Calculated properties

BiSbSeTe2 (space group R3m), +2.4% biaxial strain in the (0001) plane by PET-OMat-S+D3(BJ) (machine-learned potential) (remark: without LO-TO splitting) => highest phonon wavenumber at q = 0 (without LO–TO splitting) 164 cm^-1
HoCoCd2Ga3 (space group P-4m2), +3% biaxial strain in the (001) plane, other dimensions held by DFT-PBE => mean NN distance 2.769 Å, distance from cadmium to the closest atom in its first coordination shell 2.665 Å, longest Cd–X distance (X = first-shell neighbor) 3.180 Å